Simulation summary

| crystal | symmetry | case | functional | remark | result |
|---|---|---|---|---|---|
| PtSe6SnZr | P3m1, no. 156 | +2% equibiaxial strain in (0001) | r²SCAN+D3(BJ) | - | energy relative to the unstrained cell 8.860 meV/atom; mean in-plane stress, positive in tension 2.825 GPa |
| TeTl2 | P-3m1, no. 164 | +1.5% equibiaxial strain in (0001) | MACE-MPA-0 (machine-learned potential) | - | energy relative to the unstrained cell 0.968 meV/atom; mean in-plane stress, positive in tension 0.267 GPa |
| Ba3SrTaNbO9 | P3m1 | +3% biaxial strain in the (0001) plane, other dimensions held | MACE-MPA-0 (machine-learned potential) | - | energy relative to the unstrained cell 20.49 meV/atom; mean in-plane stress, positive in tension 6.240 GPa |
| Al3Co6Hf2Mo | P4/mmm, no. 123 | +3.6% equibiaxial strain in (001) | DFT-PBEsol | doubtful | energy relative to the unstrained cell 26.42 meV/atom |
| GeNi4Si3Zr3 | Imm2, no. 44 | -3% equibiaxial strain in (001) | MACE-MPA-0 (machine-learned potential) | - | energy relative to the unstrained cell 27.19 meV/atom; mean in-plane stress, positive in tension -10.21 GPa |
| ordered Ba0.5Sr0.5TiO3 | P4mm, no. 99 | -0.8% equibiaxial strain in (001) | PET-MAD-S 1.6 (machine-learned potential) | - | energy relative to the unstrained cell 1.564 meV/atom; mean in-plane stress, positive in tension -2.527 GPa |
| AgCd | Pm-3m, no. 221 | +1.5% equibiaxial strain in (001) | DFT-PBEsol | doubtful | energy relative to the unstrained cell 1.435 meV/atom |
| L12 TiPd3 | Pm-3m | +1.2% biaxial strain in the (111) plane | MEAM (force field) | - | energy relative to the unstrained cell 3.644 meV/atom; mean in-plane stress, positive in tension 3.161 GPa |
| β-As2Te3 | - | ε_biax = +2.25% in the (0001) plane, all other strains zero | vdW-DF-C09 | - | energy relative to the unstrained cell 10.73 meV/atom; mean in-plane stress, positive in tension 2.537 GPa |
| AlNbO6Sr2 | P4/mmm, no. 123 | uniaxially strained by -1% along [001] | DFT-PBEsol | - | energy relative to the unstrained cell 1.006 meV/atom; uniaxial stress, positive in tension -2.626 GPa |
| D03-ordered AlFe3 | - | uniaxially strained by -0.75% along [110] | MEAM (force field) | - | energy relative to the unstrained cell 0.456 meV/atom; uniaxial stress, positive in tension -1.625 GPa |
| Sr2NiAuAl4 | Amm2 | -3% biaxial strain in the (001) plane, other dimensions held | DFT (r2SCAN) | doubtful | energy relative to the unstrained cell 22.88 meV/atom |
| Cs4CuRbSb2 | R-3m, no. 166 | uniaxially strained by +1% along [1-100] | DFT (r2SCAN) | - | energy relative to the unstrained cell 0.066 meV/atom; uniaxial stress, positive in tension 0.053 GPa |
| CdInPt10 | Cmmm, no. 65 | +1.6% equibiaxial strain in (001) | PET-MAD-S 1.6 (machine-learned potential) | - | energy relative to the unstrained cell 4.082 meV/atom; mean in-plane stress, positive in tension 2.558 GPa |
| ordered Cs2CaCl2I0.5Br1.5 | Amm2, no. 38 | uniaxially strained by +0.5% along [010] | DFT (r2SCAN) | - | energy relative to the unstrained cell 0.054 meV/atom; uniaxial stress, positive in tension 0.150 GPa |
| MoCo3Si4 | R3 | +0.5% biaxial strain in the (0001) plane | PET-OMat-S (machine-learned potential) | - | energy relative to the unstrained cell 0.513 meV/atom; mean in-plane stress, positive in tension 1.364 GPa |